Simulation summary

Within PBEsol, FeSi-type RhSn(001) surface (7.7 Å film) is found to have an electronic DOS in a window of about ±0.2 eV centered on the Fermi energy of 0.607 states/eV per atom. Within HSE06, PtPdTe4 (P21/c) is found to have a calculated band gap of 0.00 eV.